Compound	Functional	Remark	log₁₀ of the valence-band hole concentration in cm⁻³	Acceptor ionization energy [eV]	log₁₀ solid solubility (cm⁻³)	μ − μ_sat [eV]
4H polytype of SiC containing 10^18.3 Al dopant atoms/cm³ after growth at 1350 °C in a 10^−1 bar hydrogen ambient with anion share 1	r2SCAN	hydrogen from H2 or its compound with the anion, whichever gives it the lower chemical potential	17.67	0.160	19.67	-0.840